First-principles data

* Ga4NP3 (Cm, #8): r²SCAN lattice parameter a 12.24 angstrom, length of lattice vector b 3.696 angstrom, c-axis length 12.73 angstrom